DFT results

Neutral antisite tantalum on the hafnium sublattice (3-fold site) in Hf$_2$Ta$_2$C$_3$ [R3m, No. 160] (28-atom supercell, elemental reference states) was studied in AM05 (remark: doubtful: it includes the strain energy of another functional's geometry), where its formation energy E$_f$ equals 0.46 eV.